Li2MgRuO4 (lithium magnesium ruthenium oxide) in P2/m, No. 10 / HSE12s / calculated gap between filled and empty levels: 2.487 eV / largest spin moment on one atom: 1.369 μB
In2GeTe in I-42d, No. 122, As replacing Ge, 1 in 8 / r2SCAN+D3(BJ)-ATM / calculated gap between filled and empty levels: 0.000 eV
CaCuPtO4 (calcium copper platinum oxide) in Imma, No. 74, Sb replacing Cu, 1 in 4 / WC / calculated gap between filled and empty levels: 0.000 eV
Al2Ga4P3Sb3 in P3m1, No. 156, neutral vacancy on the Ga sublattice (site 2 of 4), 36-atom cell / PBEsol+D3 / calculated gap between filled and empty levels: 0.000 eV
Hg7Se2Te5 in P1, No. 1, S replacing Te (site 2 of 5), 1 in 10 / HSEsol+SOC / calculated gap between filled and empty levels: 0.073 eV
intermetallic MgLaZnIn in F-43m, No. 216 / rMS-RPBEl / calculated gap between filled and empty levels: 0.000 eV
ScHf2NbO8 (scandium hafnium niobium oxide) in C2, No. 5, N replacing O (4-fold site), 1 in 16 / DSH / calculated gap between filled and empty levels: 2.873 eV / net spin moment of the cell: 1 μB / largest spin moment on one atom: 0.620 μB
Hf4ZrS2Se8 in P3m1, Sc substituting for Hf (site 4 of 4), 1 in 12 / DFT-PBEsol / calculated gap between filled and empty levels: 0.000 eV
Ag2Cr2O7 in P-1, Pb substituting for Ag (5-fold site), 1 in 8 / DD-r2SCANH / calculated gap between filled and empty levels: 1.912 eV / net spin moment of the cell: 1 μB / largest spin moment on one atom: 0.871 μB
M'-type gadolinium tantalate, Si replacing O (4-fold site), 1 in 16 / DFT-HSE06 / calculated gap between filled and empty levels: 1.696 eV / net spin moment of the cell: 28 μB / largest spin moment on one atom: 6.943 μB
La6SiGe2Se3 in P-1, No. 2, Sn replacing Ge, 1 in 6 / DFT-HSE06 / calculated gap between filled and empty levels: 0.000 eV
LuAl3C3 (lutetium aluminum carbide) in P63/mmc, No. 194, Zn replacing Al (4-fold site), 16.7% Zn / DFT-PBEsol / calculated gap between filled and empty levels: 0.000 eV
ordered Sn0.3Ge0.1Si0.6 in R3m, No. 160, In replacing Sn (site 2 of 3), 1 in 12 / DFT (LDA) / calculated gap between filled and empty levels: 0.000 eV
BaMgF4 in Cmc21, Cu substituting for Mg, 1 in 4 / DFT-PBEsol / calculated gap between filled and empty levels: 0.625 eV
FeBaS2O8 in P-3, No. 147, neutral interstitial Cu atom, 36-atom cell / HISS / calculated gap between filled and empty levels: 0.065 eV / net spin moment of the cell: 11 μB / largest spin moment on one atom: 3.375 μB
ordered WSSe0.5Te0.5 in P3m1, No. 156, neutral vacancy on the S sublattice (site 1 of 4), 36-atom cell / r2SCAN+rVV10 / calculated gap between filled and empty levels: 0.020 eV
Cu3PSe4 (copper selenophosphate) in Pmn21, No. 31, Ti replacing P, 1 in 4 / DFT-HSE06 (remark: doubtful: a missing or small moment may come from starting with too little spin, or none) / calculated gap between filled and empty levels: 0.000 eV
monoclinic zinc diarsenide, Sb replacing Zn (site 2 of 2), 1 in 8 / DFT-HSE06 / calculated gap between filled and empty levels: 0.000 eV
ordered Cd0.5Hg0.5Se0.25Te0.75 in Pm, No. 6 / r2SCAN+D4 / calculated gap between filled and empty levels: 0.000 eV
ordered Hf0.5Zr0.5S1.75Se0.25 in P3m1, No. 156, Br replacing S (site 1 of 7), 1 in 28 / DD-RSH-CAM / calculated gap between filled and empty levels: 0.000 eV
In4As3Sb in Pmm2, S substituting for As (site 2 of 2), 1 in 12 / vdW-DF3-opt2 / calculated gap between filled and empty levels: 0.000 eV
Pb4Sn3Te7 (lead tin telluride) in P-1, No. 2 / DFT-PBEsol / calculated gap between filled and empty levels: 0.154 eV
chalcopyrite silver aluminum telluride, Pt replacing Ag, 1 in 8 / DFT-HSE06 / calculated gap between filled and empty levels: 0.858 eV / net spin moment of the cell: 1 μB / largest spin moment on one atom: 0.472 μB
intermetallic NbCoCuIn in F-43m, No. 216, Ru replacing Co, 1 in 8 / DFT-PBEsol / calculated gap between filled and empty levels: 0.000 eV